Computed values

PBEsol run on TiSi in Fm-3m finished: density of states within about 0.2 eV of the Fermi level = 0.301 states/eV per atom, mean Fermi velocity = 3.499 10⁵ m/s, Drude plasma energy (mean over directions) = 2.446 eV, resistivity times mean free path, ρλ (mean over directions) = 35.03 10⁻¹⁶ Ω m²
PBE run on orthorhombic HfN₄TiZr₂ in #44, +1.5% biaxial strain parallel to (001) finished: density of states within about 0.2 eV of the Fermi level = 0.316 states/eV per atom, energy relative to the unstrained cell = 8.390 meV/atom, mean in-plane stress, positive in tension = 7.781 GPa
PBEsol run on monoclinic Ge₄NiPt₂Zr in #6, uniaxial [010] strain of +1% finished: density of states within about 0.2 eV of the Fermi level = 0.511 states/eV per atom, energy relative to the unstrained cell = 0.509 meV/atom, uniaxial stress, positive in tension = 0.899 GPa
PBE run on orthorhombic Ga₆NbW₂ in #21 finished: density of states within about 0.2 eV of the Fermi level = 0.614 states/eV per atom